formula & space group & case & theory & D(E) averaged from about 0.4 eV below to about 0.4 eV above E_F [states/eV per atom] \\
\hline
Nb4ZnAlC2 & P-6m2 & O substituting for C, 1 in 8 & hybrid DFT (HSE06) & 0.378 \\